Simulation summary

Calculations on Ti2CSi (#44) with HSE03 yield a volume of 12.1 Å³ per atom.